Calculations on Al$_{2}$GaPSb$_{2}$ (Imm2, orthorhombic) with PET-OMAD-S+D3(BJ) (machine-learned potential) yield a bulk modulus of 63 GPa. With r²SCAN+SOC, we obtain for a (101)-oriented Al$_{3}$CoRu$_{2}$ surface (P4/mmm, tetragonal) (8.4 Å slab) (remark: doubtful) a work function of 3.99 eV.